v2-sregTM run on trigonal Ru2Co3 [P3m1] finished: density of states within about 0.4 eV of the Fermi level = 1.057 states/eV per atom, spin polarisation near the Fermi level = -30.92 %, largest spin moment on one atom = 1.761 μB